L12 Ni₃Ge in #221, -1.5% biaxial strain in the (111) plane by LDA → mean Fermi velocity 1.528 10⁵ m/s, energy relative to the unstrained cell 6.962 meV/atom, mean in-plane stress, positive in tension -7.768 GPa
manganese sulfide in #119 by HSE06 → highest zone-centre vibration of the computed cell 292.1 cm⁻¹, largest spin moment on one atom 4.439 μB; vs experiment: MnS (α, Fm-3m): ordered moment = 5 μB (for Mn, 4.2 K)